formula	system	theory	remark	result
amorphous SiO₂ surface with an OH density of 4.1 nm⁻²	reaction [C2H3O2]* + HfCp(OMe)3 → OMe* + [C2H3O2]Hf(C5H5)(OMe)2 (HfCp(OMe)3 = (cyclopentadienyl)trimethoxohafnium) at a full inhibitor layer of acetic acid (bound by AcOH + OH* → C2H3O2* + H2O; 3.4 per nm²), 1.45 nm² supercell	rev-vdW-DF2//r2SCAN+rVV10	not checked against measurements; one patch of a glass that a learned potential made; the slab has a lower form	transition-state energy (relative to the separated reactants) 0.15 eV; activation barrier (from the adsorbed state) 0.80 eV; reaction energy (from the separated reactants to the adsorbed products) -1.16 eV; reaction energy (from the separated reactants to the separated products) -0.37 eV
bare ruthenium(0001)	reaction Hf(NMe2)4 → Hf(NMe2)3* + NMe2* (Hf(NMe2)4 = tetrakis(dimethylamido)hafnium) at a full inhibitor layer of 1,2,4-triazole (bound by triazole → C2H3N3*; 3.8 per nm²), 1.57 nm² supercell	rev-vdW-DF2//r2SCAN+rVV10	not checked against measurements; an unconfirmed saddle; the inhibitors move aside, over an unknown barrier	transition-state energy (relative to the separated reactants) 0.69 eV; activation barrier (from the adsorbed state) 1.45 eV; shift of the transition-state energy by the inhibitor (inhibited less uninhibited surface, each at its best site) 3.25 eV
a-Si₃N₄ with an areal density of 4.3 per nm² for NH₂ and 4.3 per nm² for NH	reaction [C4H7O2]* + Ru(tmm)(CO)3 → [C4H7O2]Ru(tmm)(CO)2* + CO (Ru(tmm)(CO)3 = tricarbonyl(trimethylenemethane)ruthenium) at a full inhibitor layer of butanoic acid (bound by nPrCOOH + NH2* → C4H7O2* + NH3; 4.3 per nm²), less one molecule per cell,, 1.16 nm² supercell	optB88-vdW//r2SCAN+rVV10	not checked against measurements; an unconfirmed saddle; its edge-sharing tetrahedra may be unusually reactive; one patch of a glass that a learned potential made; the slab has a lower form	transition-state energy (relative to the separated reactants) 1.29 eV; activation barrier (from the adsorbed state) 2.07 eV
amorphous HfO2 with 6.7 OH per nm²	reaction O-[C3H7Cl2Si]* + Hf(NMe2)4 → O-Hf(NMe2)3* + [C3H7Cl2Si]NMe2* (Hf(NMe2)4 = tetrakis(dimethylamido)hafnium) at a full inhibitor layer of trichloro(propyl)silane (bound by Si(nPr)Cl3 + H* → SiC3H7Cl2* + HCl; 2.5 per nm²), 1.19 nm² cell	r2SCAN+rVV10	not checked against measurements; one patch of a glass that a learned potential made	transition-state energy (relative to the separated reactants) 1.72 eV; activation barrier (from the adsorbed state) 2.62 eV
TiN (100), bare	reaction [C2H5O]* + Ru(PhEt)(Et-chd) → [C2H5O]Ru(PhEt)* + Et-chd (Ru(PhEt)(Et-chd) = (1-ethyl-1,4-cyclohexadiene)(ethylbenzene)ruthenium) at a full inhibitor layer of ethanol (bound by EtOH → C2H5O* + ½ H2; 6.7 per nm²), 1.78 nm² supercell	r2SCAN+rVV10	not checked against measurements; from a constrained structure, not a true saddle	transition-state energy (relative to the separated reactants) 5.26 eV
amorphous TiO₂ surface with an OH density of 4.1 nm⁻²	reaction O-[C5H13O2Si]* + HfCl4 → O-HfCl3* + [C5H13O2Si]Cl* at a full inhibitor layer of trimethoxy(propyl)silane (bound by Si(nPr)(OMe)3 + H* → SiC5H13O2* + CH4O; 2.0 per nm²), less one molecule per cell,, 1.46 nm² supercell	ωB97M-V//r2SCAN+rVV10	not checked against measurements; one patch of a glass that a learned potential made	transition-state energy (relative to the separated reactants) -0.45 eV; activation barrier (from the adsorbed state) 1.55 eV
amorphous Al₂O₃ surface with 7.2 F atoms per nm²	reaction F* + aniline → NHPh* + HF, 1.11 nm² supercell	rev-vdW-DF2//r2SCAN+rVV10	r2SCAN+rVV10 missed its lab check on barriers; one patch of a glass that a learned potential made; the slab has a lower form	transition-state energy (relative to the separated reactants) 0.36 eV
bare W(110)	reaction [C2H3O2]* + Ta(NMe2)5 → NMe2* + [C2H3O2]Ta(NMe2)4* (Ta(NMe2)5 = pentakis(dimethylamido)tantalum) at a full inhibitor layer of acetic acid (bound by AcOH → C2H3O2* + ½ H2; 7.4 per nm²), 1.48 nm² cell	rev-vdW-DF2//r2SCAN+rVV10	not checked against measurements; a surface atom is drawn up, over an unknown barrier; from a constrained structure, not a true saddle	transition-state energy (relative to the separated reactants) 7.58 eV; activation barrier (from the adsorbed state) 8.12 eV
bare copper(111)	reaction [C5HF6O2]* + Ru(tmm)(CO)3 → [C5HF6O2]Ru(tmm)(CO)2* + CO (Ru(tmm)(CO)3 = tricarbonyl(trimethylenemethane)ruthenium) at a full inhibitor layer of hexafluoroacetylacetone (enol) (bound by Hhfac → C5HO2F6* + ½ H2; 2.7 per nm²), 1.48 nm² supercell	rev-vdW-DF2//r2SCAN+rVV10	not checked against measurements; an unconfirmed saddle	transition-state energy (relative to the separated reactants) 2.03 eV; activation barrier (from the adsorbed state) 2.34 eV
Nb₂O₅ in the amorphous state	reaction Nb-O + H2O → Nb-OH + H-O of one molecule with one Nb-O bond, one bond chosen as representative, 1.91 Å long, coordination 5 O at the attacked Nb and 2 Nb at the leaving O, angle at that O 151°	r2SCAN+rVV10	barely checked against measurements; a learned potential made the glass; other bonds change too; probably about 0.2 eV too low, to judge by coupled cluster on molecules; the search is unsure in glasses with a metal; the attacked bond doesn't fully break	transition-state energy (relative to the free gas and the empty glass) 0.39 eV
Cu2O(100) with 5.6 bridging OH per nm² (a model of copper's native oxide)	reaction Hf(OtBu)4 → Hf(OtBu)3* + OtBu* (with further changes of bonds; Hf(OtBu)4 = tetrakis(tert-butoxo)hafnium), 1.43 nm² cell	rev-vdW-DF2//r2SCAN+rVV10	r2SCAN+rVV10 missed its lab check on barriers; crowded by its periodic images	transition-state energy (relative to the separated reactants) -0.19 eV
amorphous Ta₂O₅ surface with an OH density of 4.7 nm⁻²	reaction O-H* + HfCpCl3 → O-HfCl3* + CpH (HfCpCl3 = trichloro(cyclopentadienyl)hafnium), 1.27 nm² supercell	optB88-vdW//r2SCAN+rVV10	r2SCAN+rVV10 missed its lab check on barriers; one patch of a glass that a learned potential made; other bonds change too; the slab has a lower form	transition-state energy (relative to the separated reactants) -0.81 eV
amorphous WO3 with 4.1 OH per nm² (a model of tungsten's native oxide)	reaction [C2H5O]* + MoO2Cl2 → Cl* + [C2H5O]MoO2Cl at a full inhibitor layer of ethanol (bound by EtOH + OH* → C2H5O* + H2O; 3.4 per nm²), less one molecule per cell,, 1.46 nm² cell	HSE06-D3(BJ)//r2SCAN+rVV10	not checked against measurements; from a constrained structure, not a true saddle; one patch of a glass that a learned potential made; the true top may be higher	transition-state energy (relative to the separated reactants) 0.22 eV; activation barrier (from the adsorbed state) 1.08 eV
bare cobalt(0001)	reaction Ru(EtCp)2 → Ru(EtCp)* + EtCp* (Ru(EtCp)2 = bis(ethylcyclopentadienyl)ruthenium) at a full inhibitor layer of bis(dimethylamino)dimethylsilane (bound by SiMe2(NMe2)2 → SiC6H17N2* + ½ H2; 0.7 per nm²), 1.47 nm² supercell	rev-vdW-DF2//r2SCAN+rVV10	not checked against measurements; from a constrained structure, not a true saddle; the inhibitors move aside, over an unknown barrier	transition-state energy (relative to the separated reactants) -0.48 eV; shift of the transition-state energy by the inhibitor (inhibited less uninhibited surface, each at its best site) -0.09 eV
bare Mo(110)	reaction MoCl5 → MoCl4* + Cl* at a full inhibitor layer of acetone (bound by acetone → C3H5O* + ½ H2; 4.6 per nm²), less one molecule per cell,, 1.54 nm² cell	r2SCAN+rVV10	not checked against measurements; from a constrained structure, not a true saddle; other bonds change too; the inhibitors move aside, over an unknown barrier	transition-state energy (relative to the separated reactants) -3.62 eV; activation barrier (from the adsorbed state) 1.11 eV
BPSG with an atomic ratio B:P:Si = 3:2:14 (modeled as Si₂₈B₆P₄O₇₅)	reaction Si-O + NH3 → Si-NH2 + H-O of one molecule with one Si-O bond, for one reaction site picked to give a low-energy transition state, where O joining 1 P and 1 Si at 151° is displaced from Si bonded to 4 O, breaking a 1.63 Å bond	rev-vdW-DF2 on r2SCAN+rVV10 geometries	barely checked against measurements; the glass is a bond-switching model; probably about 0.2 eV too low, to judge by coupled cluster on molecules	transition-state energy (relative to the free gas and the empty glass) 0.08 eV; activation barrier (from the molecule's lowest state beside the bond) 0.61 eV